{"compound": "ligand-exchange equilibrium [MoOF4(OH)]⁻ + HF ⇌ [MoOF5]⁻ + H2O in water", "method": "PBE0-D3(BJ)/SMD//B3LYP-D4 with no outer waters", "remark": "not checked against measurements, and ωB97M-V/SMD's mean absolute error on binding constants is 8.1 log units", "common logarithm of the reaction equilibrium constant at 25 °C": 2.2}
{"compound": "ligand-exchange equilibrium [B(OH)4]⁻ + H4SiO4 ⇌ [B(H3SiO4)(OH)3]⁻ + H2O in water", "system": "ligand, in any protonation state: silicate", "method": "ωB97M-V/SMD//B3LYP-D4 with 12 explicit outer waters", "remark": "not checked against measurements, and ωB97M-V/SMD's mean absolute error on binding constants is 1.8 log units", "common logarithm of the reaction equilibrium constant at 25 °C": 1.2, "standard Gibbs free energy of reaction at 25 °C [kJ/mol]": -6.9}
{"compound": "aqueous ligand exchange reaction [WO4]²⁻ + H2O2 → [WO3(O2)]²⁻ + H2O", "system": "ligand, in any protonation state: peroxide", "method": "LC-ωPBE-D3(BJ)/SMD//B3LYP-D4 with no outer waters", "remark": "not checked against measurements, and ωB97M-V/SMD's mean absolute error on binding constants is 8.1 log units", "common logarithm of the reaction equilibrium constant at 25 °C": 2.4}
{"compound": "aqueous speciation reaction [Hf(HPO4)(OH)2(H2O)3] + H3PO4 = [Hf(HPO4)(H2PO4)(OH)(H2O)3] + H2O", "system": "ligand, in any protonation state: phosphate", "method": "r2SCAN-D4/SMD//B3LYP-D4 with no outer waters", "remark": "not checked against measurements, and ωB97M-V/SMD's mean absolute error on binding constants is 8.1 log units", "common logarithm of the reaction equilibrium constant at 25 °C": 9.8}
{"compound": "the aqueous equilibrium [Si(OH)4] + C6H8O7 ⇌ [Si(C6H6O7)(OH)2(H2O)] + H2O", "system": "ligand, in any protonation state: citrate", "method": "DLPNO-CCSD(T)/CBS//B3LYP-D4 plus ωB97M-V/SMD solvation with no outer waters", "remark": "not checked against measurements, and ωB97M-V/SMD's mean absolute error on binding constants is 8.1 log units", "common logarithm of the reaction equilibrium constant at 25 °C": -3.8}
{"compound": "the aqueous equilibrium [Zr(OH)2(H2O)6]²⁺ + C2H4O2 ⇌ [Zr(C2H3O2)(OH)(H2O)6]²⁺ + H2O", "system": "ligand, in any protonation state: acetate", "method": "ωB97M-V/SMD//B3LYP-D4 with 12 explicit outer waters plus a DLPNO-CCSD(T) correction found without them", "remark": "not checked against measurements, and ωB97M-V/SMD's mean absolute error on binding constants is 1.8 log units", "common logarithm of the reaction equilibrium constant at 25 °C": 0.6}
{"compound": "the aqueous equilibrium [Ge(OH)4] + C2H6O2 ⇌ [Ge(C2H5O2)(OH)3] + H2O", "system": "ligand, in any protonation state: ethylene glycol", "method": "r2SCAN-D4/SMD//B3LYP-D4 with no outer waters", "remark": "not checked against measurements, and ωB97M-V/SMD's mean absolute error on binding constants is 8.1 log units", "common logarithm of the reaction equilibrium constant at 25 °C": -1.7}
{"compound": "ligand-exchange equilibrium [MoO3(OH)]⁻ + H2O2 ⇌ [MoO2(O2)(OH)]⁻ + H2O in water", "system": "ligand, in any protonation state: peroxide", "method": "ωB97M-V/SMD//B3LYP-D4 with 12 explicit outer waters plus a DLPNO-CCSD(T) correction found without them", "remark": "not checked against measurements, and ωB97M-V/SMD's mean absolute error on binding constants is 1.8 log units", "common logarithm of the reaction equilibrium constant at 25 °C": 3.7}
{"compound": "association equilibrium [WO4]²⁻ + HF ⇄ [WO3F(OH)]²⁻ in aqueous medium", "method": "PBE0-D3(BJ)/SMD//B3LYP-D4 with 12 explicit outer waters", "remark": "not checked against measurements, and ωB97M-V/SMD's mean absolute error on binding constants is 1.8 log units", "common logarithm of the reaction equilibrium constant at 25 °C": -1.8}
{"compound": "aqueous speciation reaction [Ti(OH)4(H2O)2] + C8H6O4 = [Ti(C8H5O4)(OH)3(H2O)2] + H2O", "system": "ligand, in any protonation state: phthalate", "method": "r2SCAN-D4/SMD//B3LYP-D4 with no outer waters", "remark": "not checked against measurements, and ωB97M-V/SMD's mean absolute error on binding constants is 8.1 log units", "common logarithm of the reaction equilibrium constant at 25 °C": 6.0}
{"compound": "aqueous speciation reaction [TiO(C3H2O4)(H2O)3] + C3H4O4 = [Ti(C3H3O4)2(OH)2(H2O)] + H2O", "system": "ligand, in any protonation state: malonate", "method": "r2SCAN-D4/SMD//B3LYP-D4 with no outer waters", "remark": "not checked against measurements, and ωB97M-V/SMD's mean absolute error on binding constants is 8.1 log units", "common logarithm of the reaction equilibrium constant at 25 °C": 3.2}
{"compound": "aqueous speciation reaction [VOF3(H2O)2] + HF = [VOF3(HF)(H2O)] + H2O", "method": "DLPNO-CCSD(T)/CBS//B3LYP-D4 plus ωB97M-V/SMD solvation with no outer waters", "remark": "not checked against measurements, and ωB97M-V/SMD's mean absolute error on binding constants is 8.1 log units", "common logarithm of the reaction equilibrium constant at 25 °C": -4.2}
{"compound": "[PtCl(OH)5]²⁻(aq) + Cl⁻(aq) + H⁺(aq) ⇌ [PtCl2(OH)4]²⁻(aq) + H2O", "method": "DLPNO-CCSD(T)/CBS//B3LYP-D4 plus ωB97M-V/SMD solvation with no outer waters and a literature proton hydration energy", "remark": "not checked against measurements, and ωB97M-V/SMD's mean absolute error on binding constants is 8.1 log units", "common logarithm of the reaction equilibrium constant at 25 °C": 17.0}
{"compound": "the aqueous equilibrium [SiO2(OH)2]²⁻ + C6H6O2 ⇌ [SiO(C6H4O2)(OH)2]²⁻ + H2O", "system": "ligand, in any protonation state: catecholate", "method": "DLPNO-CCSD(T)/CBS//B3LYP-D4 plus ωB97M-V/SMD solvation with no outer waters", "remark": "not checked against measurements, and ωB97M-V/SMD's mean absolute error on binding constants is 8.1 log units", "common logarithm of the reaction equilibrium constant at 25 °C": 8.4}
{"compound": "ligand-exchange equilibrium [MoO3(OH)]⁻ + C6H6O ⇌ [MoO3(C6H5O)]⁻ + H2O in water", "system": "ligand, in any protonation state: phenolate", "method": "ωB97M-V/SMD//B3LYP-D4 with no outer waters", "remark": "not checked against measurements, and ωB97M-V/SMD's mean absolute error on binding constants is 8.1 log units", "common logarithm of the reaction equilibrium constant at 25 °C": -2.4, "standard Gibbs free energy of reaction at 25 °C [kJ/mol]": 13.6}
{"compound": "ligand exchange [TiOCl2(H2O)3] + Cl⁻ + H⁺ ⇌ [TiCl3(OH)(H2O)2] + H2O in water", "method": "r2SCAN-D4/SMD//B3LYP-D4 with no outer waters and a literature proton hydration energy", "remark": "not checked against measurements, and ωB97M-V/SMD's mean absolute error on binding constants is 8.1 log units; a structure keeps a stray imaginary mode", "common logarithm of the reaction equilibrium constant at 25 °C": 5.8}
{"compound": "ligand exchange [ZrCl2(OH)2(H2O)2] + Cl⁻ + H⁺ ⇌ [ZrCl3(OH)(H2O)2] + H2O in water", "method": "ωB97M-V/SMD//B3LYP-D4 with no outer waters and a literature proton hydration energy", "remark": "not checked against measurements, and ωB97M-V/SMD's mean absolute error on binding constants is 8.1 log units", "common logarithm of the reaction equilibrium constant at 25 °C": 3.3, "standard Gibbs free energy of reaction at 25 °C [kJ/mol]": -18.8}
{"compound": "reaction of aqueous MoO2(OH)2(H2O) with C2H4O2 to form MoO2(C2H3O2)(OH)(H2O)2", "system": "ligand, in any protonation state: acetate", "method": "ωB97M-V/SMD//B3LYP-D4 with no outer waters", "remark": "not checked against measurements, and ωB97M-V/SMD's mean absolute error on binding constants is 8.1 log units", "common logarithm of the reaction equilibrium constant at 25 °C": -2.0, "standard Gibbs free energy of reaction at 25 °C [kJ/mol]": 11.2}
{"compound": "ligand-exchange equilibrium [SiO(OH)3]⁻ + C2H6O2 ⇌ [SiO(C2H5O2)(OH)2]⁻ + H2O in water", "system": "ligand, in any protonation state: ethylene glycol", "method": "DLPNO-CCSD(T)/CBS//B3LYP-D4 plus ωB97M-V/SMD solvation with no outer waters", "remark": "not checked against measurements, and ωB97M-V/SMD's mean absolute error on binding constants is 8.1 log units", "common logarithm of the reaction equilibrium constant at 25 °C": 0.1}
{"compound": "the aqueous equilibrium [Hf(OH)4(H2O)2] + NH3 ⇌ [Hf(NH3)(OH)4(H2O)] + H2O", "method": "r2SCAN-D4/SMD//B3LYP-D4 with 12 explicit outer waters", "remark": "not checked against measurements, and ωB97M-V/SMD's mean absolute error on binding constants is 1.8 log units", "common logarithm of the reaction equilibrium constant at 25 °C": 1.2}
{"compound": "ligand-exchange equilibrium [MoOF(OH)3]⁻ + HF ⇌ [MoOF2(OH)2]⁻ + H2O in water", "method": "r2SCAN-D4/SMD//B3LYP-D4 with 12 explicit outer waters", "remark": "not checked against measurements, and ωB97M-V/SMD's mean absolute error on binding constants is 1.8 log units", "common logarithm of the reaction equilibrium constant at 25 °C": 3.6}
{"compound": "complexation of aqueous NbO(OH)3(H2O)2 by C2H4O2 to form NbO(C2H3O2)(OH)2(H2O) plus 2 H2O", "system": "ligand, in any protonation state: acetate", "method": "ωB97M-V/SMD//B3LYP-D4 with 12 explicit outer waters", "remark": "not checked against measurements, and ωB97M-V/SMD's mean absolute error on binding constants is 1.8 log units", "common logarithm of the reaction equilibrium constant at 25 °C": 0.4, "standard Gibbs free energy of reaction at 25 °C [kJ/mol]": -2.4}
{"compound": "the aqueous equilibrium [WO3(OH)]⁻ + HF + H2O ⇌ [WO2F(OH)2(H2O)]⁻", "method": "r2SCAN-D4/SMD//B3LYP-D4 with no outer waters", "remark": "not checked against measurements, and ωB97M-V/SMD's mean absolute error on binding constants is 8.1 log units", "common logarithm of the reaction equilibrium constant at 25 °C": 6.5}
{"compound": "aqueous equilibrium [TaO(OH)3(H2O)2] + HSO3⁻ + H⁺ ⇌ [Ta(SO3)(OH)3(H2O)] + 2 H2O", "system": "ligand, in any protonation state: sulfite", "method": "ωB97M-V/SMD//B3LYP-D4 with 12 explicit outer waters", "remark": "not checked against measurements, and ωB97M-V/SMD's mean absolute error on binding constants is 1.8 log units", "common logarithm of the reaction equilibrium constant at 25 °C": 5.7, "standard Gibbs free energy of reaction at 25 °C [kJ/mol]": -32.5}
{"compound": "the aqueous equilibrium [Sn(OH)4(H2O)2] + Cl⁻ + H⁺ ⇌ [SnCl(OH)3(H2O)2] + H2O", "method": "PBE0-D3(BJ)/SMD//B3LYP-D4 with 12 explicit outer waters", "remark": "not checked against measurements, and ωB97M-V/SMD's mean absolute error on binding constants is 1.8 log units", "common logarithm of the reaction equilibrium constant at 25 °C": 3.5}
{"compound": "aqueous speciation reaction [Si(OH)4] + C6H6O2 = [Si(C6H5O2)(OH)3] + H2O", "system": "ligand, in any protonation state: catecholate", "method": "ωB97M-V/SMD//B3LYP-D4 with 12 explicit outer waters", "remark": "not checked against measurements, and ωB97M-V/SMD's mean absolute error on binding constants is 1.8 log units", "common logarithm of the reaction equilibrium constant at 25 °C": -3.4, "standard Gibbs free energy of reaction at 25 °C [kJ/mol]": 19.4}
{"compound": "aqueous speciation reaction [HfF(OH)3(H2O)2] + HF = [HfF2(OH)2(H2O)2] + H2O", "method": "DLPNO-CCSD(T)/CBS//B3LYP-D4 plus ωB97M-V/SMD solvation with no outer waters", "remark": "not checked against measurements, and ωB97M-V/SMD's mean absolute error on binding constants is 8.1 log units", "common logarithm of the reaction equilibrium constant at 25 °C": 11.1}
{"compound": "ligand-exchange equilibrium [CrO3(OH)]⁻ + HF ⇌ [CrO3F]⁻ + H2O in water", "method": "r2SCAN-D4/SMD//B3LYP-D4 with 12 explicit outer waters", "remark": "not checked against measurements, and ωB97M-V/SMD's mean absolute error on binding constants is 1.8 log units", "common logarithm of the reaction equilibrium constant at 25 °C": -1.3}
{"compound": "reaction [VO2(H2O)4]⁺ + H4SiO4 ⇌ [VO(H3SiO4)(OH)(H2O)3]⁺ + H2O in aqueous solution", "system": "ligand, in any protonation state: silicate", "method": "PBE0-D3(BJ)/SMD//B3LYP-D4 with no outer waters", "remark": "not checked against measurements, and ωB97M-V/SMD's mean absolute error on binding constants is 8.1 log units", "common logarithm of the reaction equilibrium constant at 25 °C": 1.0}
{"compound": "reaction of [Hf(OH)2(H2O)6]²⁺ with C5H8O2 in water to give [Hf(C5H7O2)(OH)(H2O)4]²⁺ and 3 H2O", "system": "ligand, in any protonation state: acetylacetonate", "method": "LC-ωPBE-D3(BJ)/SMD//B3LYP-D4 with no outer waters", "remark": "not checked against measurements, and ωB97M-V/SMD's mean absolute error on binding constants is 8.1 log units", "common logarithm of the reaction equilibrium constant at 25 °C": 9.0}
{"compound": "complexation of aqueous Hf(OH)4(H2O)2 by C10H16N2O8 to form Hf(C10H12N2O8)(H2O)2 plus 4 H2O", "system": "ligand, in any protonation state: ethylenediaminetetraacetate", "method": "PBE0-D3(BJ)/SMD//B3LYP-D4 with 12 explicit outer waters", "remark": "not checked against measurements, and ωB97M-V/SMD's mean absolute error on binding constants is 1.8 log units", "common logarithm of the reaction equilibrium constant at 25 °C": 30.7}
{"compound": "the aqueous equilibrium [Sn(OH)4(H2O)2] + HSO4⁻ + H⁺ ⇌ [Sn(SO4)(OH)2(H2O)3] + H2O", "system": "ligand, in any protonation state: sulfate", "method": "r2SCAN-D4/SMD//B3LYP-D4 with 12 explicit outer waters", "remark": "not checked against measurements, and ωB97M-V/SMD's mean absolute error on binding constants is 1.8 log units", "common logarithm of the reaction equilibrium constant at 25 °C": 2.4}